1. diffusion of indium along the Σ3 (111)[1-10] symmetrical tilt grain boundary in face-centered cubic copper: r²SCAN (remark: this method missed its lab check) solute segregation energy from the preferred site in bulk copper (negative for binding) 0.01 eV
2. Cl diffusion along the coincidence interface of Cu(111) with Ta-terminated trigonal Ta2N(0001), coincidence-site match of 13:9 surface cells, θ = 13.9°, Ta2N strain -1.2%, -1.2%: RPBE (remark: the same calculation in r2SCAN missed its lab check; an idealized interface) solute segregation energy from the preferred site in bulk copper (negative for binding) -0.85 eV